First-principles data

Formula	Space group	Case	Functional	Substitution energy [eV]
ZrNi6Al	P4/mmm	Zn substituting for Ni (next to 4 Al and 8 Ni), 1 in 24	HSE	-0.68